First-principles data

Within r²SCAN, MgZnS$_2$ (space group Pmn2$_1$, orthorhombic) is found to have a V/N of 21.1 Å³/atom.